* CGe<sub>3</sub>Si<sub>3</sub>Sn (space group Cm), (010) slab, d<sub>slab</sub> = 5.8 Å: PBE (remark: doubtful: it includes the strain energy of another functional's geometry) surface energy 0.94 J/m^2
* AlGa<sub>3</sub>N<sub>2</sub>P<sub>2</sub> (space group Cm), (010) slab, d<sub>slab</sub> = 7.0 Å: r²SCAN surface energy 0.91 J/m^2
* HfZrC2 (space group P4/mmm), (110) surface, 7.0 Å film: r2SCAN+SOC surface energy 1.82 J/m^2
* FeB-type titanium monosilicide (space group Pnma), (010) slab, d<sub>slab</sub> = 5.4 Å: MACE-MPA-0 (machine-learned potential) surface energy 1.91 J/m^2
* hafnium titanate (HfTiO<sub>4</sub>) (space group P2<sub>1</sub>2<sub>1</sub>2), (010) slab, d<sub>slab</sub> = 10.2 Å: PBEsol surface energy 1.27 J/m^2
* nickel aluminum arsenide (Ni<sub>2</sub>AlAs) (space group Pmn2<sub>1</sub>), (100) slab, d<sub>slab</sub> = 3.5 Å: PET-OMat-S (machine-learned potential) surface energy 1.32 J/m^2
* titanium palladium silicide (TiPdSi<sub>2</sub>) (space group Pmn2<sub>1</sub>), (100) slab, d<sub>slab</sub> = 5.9 Å: PET-OMat-S (machine-learned potential) surface energy 1.16 J/m^2
* AlAsGaSb (space group R3m), (11-20) slab, d<sub>slab</sub> = 6.3 Å: PBEsol surface energy 0.67 J/m^2
* W-Mo compound WMo<sub>2</sub> (space group P-3m1), (0001) slab, d<sub>slab</sub> = 5.4 Å: r2SCAN+rVV10 (remark: doubtful: it includes the strain energy of another functional's geometry) surface energy 3.69 J/m^2
* calcium manganese silicide (CaMnSi) (space group P4/nmm), (100) slab, d<sub>slab</sub> = 5.8 Å: PBEsol surface energy 1.34 J/m^2
* Ta-Nb-Ru compound Ta<sub>2</sub>NbRu<sub>3</sub> (space group P4/mmm), (110) slab, d<sub>slab</sub> = 8.7 Å: PBE surface energy 2.23 J/m^2
* Co-Al compound CoAl<sub>6</sub> (space group Immm), (010) slab, d<sub>slab</sub> = 3.8 Å: MEAM (force field) surface energy 0.87 J/m^2
* Ga3AlN4 (space group P3m1), (11-20) surface, 4.8 Å film: PBE surface energy 1.85 J/m^2
* cubic BaF2 (space group Fm-3m), (111) surface, 14.5 Å film: LDA (remark: doubtful: it includes the strain energy of another functional's geometry) surface energy 0.41 J/m^2; vs expt.: surface energy = 0.28 J/m² ((111) face, cleavage)
* cadmium zinc selenide (Cd<sub>3</sub>ZnSe<sub>4</sub>) (space group P3m1), (11-20) slab, d<sub>slab</sub> = 6.3 Å: PET-MAD-S 1.6 (machine-learned potential) surface energy 0.34 J/m^2
* MgIn (space group P4/mmm), (110) surface, 11.6 Å film: MACE-MPA-0 (machine-learned potential) surface energy 0.51 J/m^2
* TiIrSi2 (space group P21/m), (010) surface, 4.0 Å film: PET-OMat-S (machine-learned potential) surface energy 1.48 J/m^2
* chalcopyrite CGSe (space group I-42d), (110) slab, d<sub>slab</sub> = 5.9 Å: PBEsol surface energy 0.40 J/m^2
* CuPt-ordered AlAs<sub>2</sub>Ga (space group R3m), (11-20) slab, d<sub>slab</sub> = 8.0 Å: r²SCAN surface energy 0.78 J/m^2
* lithium iron arsenide (LiFeAs) (space group P4/nmm), (100) slab, d<sub>slab</sub> = 5.7 Å: PBEsol (remark: doubtful: it includes the strain energy of another functional's geometry) surface energy 1.34 J/m^2
* B2 caesium chloride, (110) slab, d<sub>slab</sub> = 8.6 Å: revTPSS (remark: doubtful: it includes the strain energy of another functional's geometry) surface energy 0.13 J/m^2
* PdTeSe (space group P3m1), (11-20) surface, 9.8 Å film: PET-OMAD-S (machine-learned potential) surface energy 0.76 J/m^2
* europium iron arsenide (EuFe<sub>2</sub>As<sub>2</sub>) (space group I4/mmm), (101) slab, d<sub>slab</sub> = 11.0 Å: PET-OMat-S (machine-learned potential) surface energy 1.10 J/m^2
* Pb<sub>2</sub>SeTe (space group R-3m), (11-20) slab, d<sub>slab</sub> = 8.9 Å: PBEsol surface energy 0.34 J/m^2